Simulation summary

crystal & case & theory & remark & result \\
\hline
Gd$_5$Si$_3$–Si(111) interface, with Pd segregation & - & r2SCAN & - & interface energy -0.43 J/m² \\
Ru(0001)/Y$_2$Si$_2$O$_7$(110) interface & - & r2SCAN+rVV10 with HSE06 band edges & - & electron barrier 2.56 eV \\
Ca$_5$Au$_3$–InAlAs$_2$(001) interface & - & r2SCAN & - & interface energy -0.96 J/m² \\
Ti$_3$AlC$_2$–Si(110) interface & - & r2SCAN & - & interface energy -0.93 J/m² \\
amorphous Y$_2$O$_3$/InAs interface & - & dielectric-dependent PBE0 & a learned potential made the glass; this method failed its lab check & calculated insulator gap 5.463 eV \\
Mg$_{0.625}$Cd$_{0.375}$Te/Zn$_{0.125}$Cd$_{0.125}$Mg$_{0.75}$Te interface on CdTe(001) & - & HSE06 with spin–orbit coupling & - & electron barrier from the first layer into the second 0.185 eV; hole barrier from the first layer into the second 0.054 eV; calculated first layer's gap 2.219 eV; calculated second layer's gap 2.457 eV \\
ScVO$_4$(110) [I4$_1$/amd] with an Y$_6$WO$_{12}$(01-12) [R-3] overlayer & - & r2SCAN+rVV10 with HSE06 band edges & - & valence offset (film less substrate) 1.24 eV; conduction offset (film less substrate) 1.52 eV \\
InGaAs$_2$(001) [P-4m2] [zincblende (100)] with a ZnSnAs$_2$(100) [I-42d] overlayer, fit 3 & - & r2SCAN+rVV10 with HSE06 band edges & not checked against measurements & valence offset (film less substrate) 0.02 eV; conduction offset (film less substrate) 0.11 eV \\
NaHF$_2$(01-12) [R-3m] with a RuGa$_2$(111) [Fddd] overlayer & - & r2SCAN+rVV10 & - & work of separation 0.32 J/m²; shortest distance across 2.55 Å; interface dipole 0.81 eV \\
NdSF(001) [P4/nmm] with a NbSi$_2$(10-10) [P6$_2$22] overlayer & - & r2SCAN+rVV10 & this method failed a lab check: work of separation & work of separation 1.25 J/m² \\
Fm-3m Cu(100) on Pm-3m LaAlO3(100) & - & r2SCAN+rVV10 & this method failed a lab check: work of separation & work of separation 1.32 J/m² \\
IrSi on O-terminated diamond(110) & - & r2SCAN with HSE06 band edges & this method failed its lab check & electron barrier 3.51 eV; hole barrier 1.79 eV \\
CaSc$_2$O$_4$(100) [Pnma] with a Sn(100) [I4$_1$/amd] overlayer & - & r2SCAN+rVV10 & this method failed a lab check: work of separation & work of separation 0.76 J/m² \\
P42/mnm MgF2(110) on Pnma Ca3SiO(001) & - & r2SCAN+rVV10 & - & work of separation 0.87 J/m²; shortest distance across 2.33 Å; interface dipole 0.99 eV \\
HfSi$_2$–Si(110) interface, with As segregation & - & r2SCAN with HSE06 band edges & this method failed its lab check & electron barrier 0.35 eV; hole barrier 0.77 eV \\
Zn$_{0.375}$Cd$_{0.625}$S$_{0.6875}$Te$_{0.3125}$/InP interface on InP(110) & - & HSE06 with spin–orbit coupling & - & hole barrier from the first layer into the second -0.106 eV; calculated first layer's gap 1.497 eV; calculated second layer's gap 1.384 eV \\
MgCN$_2$(01-12) [R-3m] with a LiO(10-10) [P6$_3$/mmc] overlayer & - & r2SCAN+rVV10 with HSE06 band edges & - & valence offset (film less substrate) -0.20 eV; conduction offset (film less substrate) -0.86 eV \\
Pd substituting for Ti at the TiSi(101)/Si(001) interface & 1.69 x 10^14 cm^-2 & r2SCAN & another sort of site lies lower; a lone dopant may differ; an idealized interface; this method failed its lab check & energy relative to the main interface site (in place of Ti, in the interior of TiSi) 0.05 eV \\
Y$_3$Nb electrode on amorphous ZrO$_2$ & - & r2SCAN with HSE06 band edges & a learned potential made the glass; doubtful & hole barrier 4.376 eV \\
Au$_3$In–Si(100) interface & - & r2SCAN & - & interface energy 0.45 J/m² \\
amorphous Nb$_{0.7}$Si$_{0.3}$O$_{1.71}$N$_{0.43}$/GaN interface & - & dielectric-dependent PBE0 & a learned potential made the glass & calculated insulator gap 4.496 eV \\
Cu$_2$HgSiTe$_4$(001) [I-42m] with a Ru$_2$B$_3$(10-11) [P6$_3$/mmc] overlayer & - & r2SCAN+rVV10 & this method failed a lab check: work of separation & work of separation 1.70 J/m² \\
Ca(111)/B-terminated TiB$_2$(0001) interface & - & r2SCAN+rVV10 & - & work of separation 3.78 J/m²; work of adhesion (at most twice the metal's surface energy) 1.12 J/m²; contact angle 0 degrees; spacing 2.02 Å \\
Pm-3m Sc3InN(110) on Immm Rb2PtS2(011) & - & r2SCAN+rVV10 with HSE06 band edges & this method failed a lab check: a barrier's change between two metals on one substrate & electron barrier 0.63 eV; hole barrier 1.78 eV \\
MoTe$_2$/Sb$_2$Te$_3$ heterobilayer & - & r2SCAN+rVV10 with HSE06 band edges & this method failed a lab check: barrier for holes & hole barrier from the lower sheet into the upper -0.076 eV \\
CaSO$_4$(100) [Cmcm] with an InSe(0001) [R3m] overlayer & - & r2SCAN+rVV10 with HSE06 band edges & - & valence offset (film less substrate) 3.09 eV; conduction offset (film less substrate) -4.01 eV \\
R-3c Zr3O(10-11) on Pnma GeSe(001) & - & r2SCAN+rVV10 with HSE06 band edges & this method failed a lab check: a barrier's change between two metals on one substrate & electron barrier 0.80 eV; hole barrier 0.53 eV \\
LaGaO$_3$(110) [Pnma] with a Ca$_2$SnO$_4$(010) [Pbam] overlayer & - & r2SCAN+rVV10 with HSE06 band edges & - & valence offset (film less substrate) -0.06 eV; conduction offset (film less substrate) -1.09 eV \\
Ia-3 Sc2O3(100) on P63mc CdS(11-20) & - & r2SCAN+rVV10 with HSE06 band edges & - & valence offset (film less substrate) -0.89 eV; conduction offset (film less substrate) 2.60 eV \\
NiFe$_2$O$_4$(100) [Imma] [spinel (110)] with a Ta(110) [Im-3m] overlayer & - & r2SCAN+rVV10 & this method failed a lab check: work of separation & work of separation 4.00 J/m² \\
AlInN$_2$(100) [Pmc2$_1$] [wurtzite (11-20)] with a RbLuO$_2$(0001) [R-3m] overlayer & - & r2SCAN+rVV10 with HSE06 band edges & - & valence offset (film less substrate) 2.01 eV; conduction offset (film less substrate) 4.67 eV \\
CuAu(101)/AlN(10−10) interface & - & r2SCAN+rVV10 & - & spacing 2.22 Å \\